Simulation summary

Compound, Symmetry, System, Theory, Remark, Result
AlGa2N3, "P3m1, no. 156", +2.4% (10-10) biaxial strain, PET-OMAD-S (machine-learned potential), -, volume 11.4 A^3/atom
Ru2Co3Ni3, P4mm, -, MACE-MPA-0 (machine-learned potential), without LO-TO splitting, highest-frequency Γ mode without LO–TO splitting 208 cm-1
ordered Mg0.5Cd0.5Se0.25Te0.75, "R3m, no. 160", -, GGA-PBE, without LO-TO splitting, highest-frequency Γ mode without LO–TO splitting 289 cm-1
MgCd2Mn3Te6, P4/mmm, at 2 GPa, GGA-PBE, -, DOS within ~0.4 eV of EF 0.383 states/eV per atom; spin polarization near the Fermi level -7.84 %; largest local spin magnetic moment μ_spin 4.280 μB
K2OsCl4Br2, Imm2, at 1 GPa, GGA-PBEsol, -, DOS within ~0.2 eV of EF 0.506 states/eV per atom; spin polarization near the Fermi level -95.42 %; largest local spin magnetic moment μ_spin 1.396 μB
ordered In0.5Al0.5Sb, "P3m1, no. 156", "uniaxial strain ∥ [11-20]: +1.5%, transverse dimensions constant", r²SCAN, -, wavenumber of the lowest-lying optical phonon at the Brillouin zone centre (negative if imaginary) 40.39 cm-1
In2GaAlAs4, Pmm2, on the lattice of In2GaAlSb4, GGA-PBE, -, modulus of rigidity (Hill average) 21.74 GPa; isotropic Young's modulus in the Voigt–Reuss–Hill (VRH) scheme 43.53 GPa; Poisson's ratio νH in the Hill approximation 0.001; aggregate compressional wave velocity VP 3.336 km/s; vt (polycrystal) 2.358 km/s; θD from elastic constants 236.8 K
AlScGaInS6, "R3, no. 146", -, SevenNet-l3i5 (machine-learned potential), -, formation energy from the elements -0.96 eV per atom
C, -, "2D form, uniaxial strain of +4% in the sheet plane, transverse to the shortest primitive vector, no Poisson relaxation", CHGNet 0.3.0 (machine-learned potential), -, "strain energy 36.05 meV per atom; in-plane uniaxial stress (+ tensile, − compressive) 10.98 N/m"
AlB2-type NbB2, P6/mmm, -, r²SCAN, without LO-TO splitting, highest-frequency Γ mode without LO–TO splitting 805 cm-1
GeTi2O6, "C2, no. 5", -, r²SCAN, -, average electron effective mass 1.98 m0
Zn3CdMg2O6, "Cm, no. 8", +0.5% (001) biaxial strain, GGA-PBEsol, -, volume 12.5 A^3/atom